Simulation summary

Calculations on the (110) surface of ScTi2N (space group Cmmm) with r²SCAN yield a surface energy of 1.99 J m-2.
Calculations on the (210) surface of PtN2 (space group Pa-3) with r2SCAN+rVV10 yield a surface energy of 3.16 J m-2.
Calculations on a (011) slab of Sm3Cu6Sn5 intermetallic (space group Immm) with r²SCAN yield a surface energy of 0.92 J m-2.
Calculations on a (010) slab of RhGa15Ge4Sb8Te4 (space group Cm) with r2SCAN+rVV10 yield a surface energy of 0.71 J m-2.
With r²SCAN, we obtain for a (130) slab of yttrium silver nitride (Y3AgN) (space group Imma) a surface energy of 1.31 J m-2.
With r²SCAN, we obtain for a (311) slab of Gd2Al3 intermetallic (space group Fdd2) a surface energy of 1.25 J m-2.
Calculations on a (100) slab of lanthanum titanium oxynitride (space group I2_12_12_1) with r²SCAN yield a surface energy of 1.44 J m-2.
Calculations on a (111) slab of beta-K2SO4-type rubidium molybdate with r²SCAN (remark: perhaps lowered by a distortion) yield a surface energy of 0.28 J m-2.
With r2SCAN+rVV10, we obtain for a (211) slab of cadmium diarsenide (space group I4_122) a surface energy of 0.66 J m-2.
With r²SCAN, we obtain for a (111) slab of strontium fluoride (Sr2F5) (space group C2/m) a surface energy of 0.40 J m-2.
With r²SCAN, we obtain for a (123) slab of Pt5Zn6 intermetallic (space group Immm) a surface energy of 1.40 J m-2.
With r²SCAN, we obtain for a (110) slab of yttrium iron germanide (YFe4Ge2) (space group Pnnm) a surface energy of 1.59 J m-2.
Calculations on a (11-20) slab of calcium nickel oxide (Ca4NiO6) (space group R-3c) (non-spin-polarized) with r²SCAN yield a surface energy of 1.10 J m-2.
With r²SCAN, we obtain for a (110) slab of TiW2Re intermetallic (space group F-43m) a surface energy of 3.29 J m-2.
Calculations on the (0001) surface of CsNiAsO4 (space group R-3) with r²SCAN yield a surface energy of 0.08 J m-2.
With r²SCAN, we obtain for a (10-11) slab of Na6PdPb2 intermetallic (space group R-3m) a surface energy of 0.30 J m-2.
Calculations on a (01-12) slab of Zr2ZnAl3 intermetallic (space group R-3m) with r²SCAN yield a surface energy of 1.94 J m-2.
Calculations on a (100) slab of Fe3Ni13 intermetallic (space group Im-3m) with r²SCAN yield a surface energy of 2.58 J m-2.
With r2SCAN+rVV10, we obtain for the (31-1) surface of SrAl4O7 (space group C2/c) a surface energy of 1.46 J m-2.
With r²SCAN, we obtain for the (210) surface of La2ZrO5 (space group Pnma) a surface energy of 0.81 J m-2.
Calculations on a (010) slab of RhSe2Cl7 (space group P2_1/c) with r2SCAN+rVV10 yield a surface energy of 0.14 J m-2.
Calculations on a (100) slab of Y2Sc3Rh2 intermetallic (space group C2/c) with r²SCAN yield a surface energy of 1.20 J m-2.
Calculations on a (110) slab of thulium aluminum silicide (Tm2AlSi2) (space group Immm) with r²SCAN yield a surface energy of 1.34 J m-2.
With RPBE, we obtain for the (101) surface of Pd3Ge (space group I4/mcm) a surface energy of 0.99 J m-2.